With DFT (r2SCAN), we obtain for the SiGe(100)–Nb interface an interfacial energy of -0.06 J/m².
With r²SCAN+rVV10, we obtain for the Cu(110)/monolayer SnO junction an unrelaxed work of adhesion of 1.208 J/m², a vertical separation dz at the interface of 2.181 angstrom, a contact work function of 4.501 eV and a sheet-induced vacuum level shift of -0.656 eV.